DFT results

monoclinic Nb10Ti (C2/m), substitutional Sc impurity at the Nb site (site 1 of 5), 1 in 30; HSE (remark: doubtful: it includes the strain energy of another functional's geometry); substitution energy 0.5 eV
hexagonal Sn2Pd6Te (P-62m), substitutional Ag impurity at the Pd site (13-fold site), 1 in 18; r²SCAN+rVV10 (remark: doubtful: it includes the strain energy of another functional's geometry); substitution energy 0.9 eV